DFT results

MACE-MPA-0+D3(BJ) (machine-learned potential) gives Ga2Si4O11 in P-1 a bulk modulus B of 69 GPa. PET-OMat-S (machine-learned potential) predicts that SnLi2GeS4 in Cm has a bulk modulus B of 28 GPa. hybrid DFT (HSE06) predicts that YbBr2 in Pnnm has a bulk modulus B of 20 GPa. MACE-MPA-0 (machine-learned potential) gives Co2AgNi in P4/mmm a bulk modulus B of 165 GPa. PET-OMat-S (machine-learned potential) gives Co2Ge3Si in Aem2 a bulk modulus B of 132 GPa. PET-OMat-S (machine-learned potential) gives Cd2Be3Te5 in I-4m2 a bulk modulus B of 47 GPa. DFT (r2SCAN) gives NbGaO4 in Cmmm a bulk modulus B of 213 GPa. MACE-MPA-0 (machine-learned potential) gives Nb2Mg2O7 in C2/m a bulk modulus B of 99 GPa. DFT (PBEsol) predicts that Mn4V2GeSi in I4mm has a bulk modulus B of 240 GPa. rVV10 predicts that C8H4Cr2Te8P2 in Cmce has a bulk modulus B of 18 GPa. PET-OMat-S (machine-learned potential) gives VLi3O4 in I4/mmm (on the lattice of Li3NbO4) a bulk modulus B of 68 GPa. DFT (PBEsol) predicts that AlNi2Pd in P4/mmm has a bulk modulus B of 196 GPa. PET-OMat-S (machine-learned potential) gives Ga2CdAu in Cmcm a bulk modulus B of 59 GPa. EAM (force field) predicts that Pd5Pt3 in I-4m2 has a bulk modulus B of 253 GPa. DFT (r2SCAN) gives In5CuS4Se4 in P-42m a bulk modulus B of 36 GPa. MACE-MPA-0 (machine-learned potential) gives Zn4Cd6Sr in P-6m2 a bulk modulus B of 42 GPa. PET-OMat-S (machine-learned potential) predicts that GaIn4P2Sb3 in C2 has a bulk modulus B of 55 GPa. SevenNet-0 (machine-learned potential) predicts that Al4Pd2Mn in R-3m has a bulk modulus B of 117 GPa. MACE-MPA-0 (machine-learned potential) gives Au3Cu3Co2 in P2/m a bulk modulus B of 141 GPa. MACE-MPA-0 (machine-learned potential) gives InZn2Au8 in C2/m a bulk modulus B of 109 GPa. DFT (r2SCAN) gives FeMnGe2 in P4/mmm (on the lattice of MnFeSi2) a bulk modulus B of 336 GPa. DFT (r2SCAN) gives YScSb in P4/nmm a bulk modulus B of 74 GPa. DFT (PBEsol) gives AgUSi in P6_3/mmc a bulk modulus B of 118 GPa. PET-MAD-S 1.6 (machine-learned potential) gives GaPt2Hg2 in Immm a bulk modulus B of 110 GPa.